Simulation summary

HSE06 predicts that a vacancy of Al in theta-Al2O3 (space group C2/m) (charge -1, spin 1, on the Al site with 4 O at a mean 1.77 Å, about C2h symmetry, nucleus: Al with 4 O at 1.73 to 1.80 Å, 3.2 Å from the atom with the most spin, mean of 2 alike) (remark: the isotropic part lacks core polarization) has an isotropic ²⁷Al hyperfine coupling a of -0.22 MHz and an axial ²⁷Al hyperfine coupling b (A∥ = a + 2b) of 0.29 MHz.